[HSE06-D3(BJ)//r2SCAN+rVV10] SnF4(001) slab, reaction SnH* + 3 F* → Sn vacancy + SnHF3(g) at a top Sn atom (originally bonded to 6 F), 1.65 nm² cell (remark: not checked against measurements; a state may be metastable): E_des(etch product) = 4.04 eV
[ωB97M-V//r2SCAN+rVV10] MgF2(110) slab, reaction Mg(TMEDA)* + 2 F* → Mg vacancy + MgF2(TMEDA)(g) (TMEDA = tetramethylethylenediamine) at a top Mg atom (originally bonded to 5 F), 1.58 nm² cell (remark: not checked against measurements): E_des(etch product) = 5.98 eV
[RPBE//r2SCAN+rVV10] Rh(111) carrying one adatom, reaction RhCl2(CO)* → RhCl2(CO)(g) at the added Rh atom (originally bonded to 3 Rh), 1.55 nm² cell (remark: not checked against measurements; a state may be metastable; its electronic state is in doubt; r2SCAN+rVV10's magnetism here may be an artefact): E_des(etch product) = 2.33 eV
[r2SCAN+rVV10] Ir(111) carrying one adatom, reaction Ir(hfac)3* → Ir(hfac)3(g) at the added Ir atom (originally bonded to 3 Ir), 1.59 nm² cell (remark: not checked against measurements): E_des(etch product) = 3.80 eV
[ωB97M-V//r2SCAN+rVV10] fluorinated α-Al2O3(0001) with 10.2 F/nm², reaction Al(HCOO)* + 2 F* → Al vacancy + AlF2(HCOO)(g) at a top Al atom (originally bonded to 3 F and 3 O), in a rebuilt form of the surface, 1.37 nm² cell (remark: not checked against measurements; the starting site has a lower form; the surface has many rebuilt forms, and lower ones may exist): E_des(etch product) = 5.17 eV
[RPBE//r2SCAN+rVV10] amorphous HfO2 with 6.7 F per nm², reaction HfBr3* + F* → Hf vacancy + HfFBr3(g) at a top Hf atom (originally bonded to 5 F and 1 O), 1.19 nm² cell (remark: not checked against measurements; a state may be metastable; one patch of a glass that a learned potential made; the surface is metastable, as it has a lower form): E_des(etch product) = 0.95 eV
[rev-vdW-DF2//r2SCAN+rVV10] CoCl2(10-14) slab, reaction Co(CH3)* + Cl* → Co vacancy + CoCl(CH3)(g) at a top Co atom (originally bonded to 5 Cl), 1.49 nm² cell (remark: not checked against measurements; another spin state is close in energy): E_des(etch product) = 1.67 eV
[RPBE//r2SCAN+rVV10] CdF2(111), reaction CdCl* + F* → Cd vacancy + CdFCl(g) at a top Cd atom (originally bonded to 7 F), 1.50 nm² cell (remark: not checked against measurements): E_des(etch product) = 2.16 eV
[r2SCAN+rVV10] β-ZrF4(100) surface, reaction Zr(NH3)* + 4 F* → Zr vacancy + ZrF4(NH3)(g) at a top Zr atom (originally bonded to 6 F), 1.54 nm² cell (remark: not checked against measurements): E_des(etch product) = 3.99 eV
[rev-vdW-DF2//r2SCAN+rVV10] fluorinated (110) surface of rutile SnO2 bearing 9.3 F atoms per nm², reaction Sn(OCH3)* + 3 F* → Sn vacancy + SnF3(OCH3)(g) at a top Sn atom (originally bonded to 5 O and 1 F), 1.29 nm² cell (remark: not checked against measurements; a state may be metastable; its electronic state is in doubt; sensitive to the slab's thickness): E_des(etch product) = 4.71 eV
[r2SCAN+rVV10] amorphous AlOF, reaction AlCl2* + F* → Al vacancy + AlFCl2(g) at a top Al atom (originally bonded to 4 F and 2 O), in a rebuilt form of the surface, 1.39 nm² cell (remark: not checked against measurements; a state may be metastable; one site of one small amorphous model): E_des(etch product) = 5.33 eV
[rev-vdW-DF2//r2SCAN+rVV10] Ru(0001) carrying one adatom, reaction Ru(CO)2* → Ru(CO)2(g) at the added Ru atom (originally bonded to 3 Ru), 1.57 nm² cell (remark: not checked against measurements; a state may be metastable; its electronic state is in doubt): E_des(etch product) = 4.38 eV